First-principles data

| compound | case | functional | remark | barrier for the whole wall to move one step (with oxygen staying in its cation tetrahedron) [mJ/m²] |
|---|---|---|---|---|
| 180° domain wall on (010) in polar orthorhombic (Pca21) ZrO2 | with the tetragonal pattern kept and the polar layers in register, strained across the polar axis by 0% along a and +3% along b | LDA on r2SCAN+rVV10 geometries | not checked against measurements; may be far too low, as this method favours a form midway through the step | 40.4 |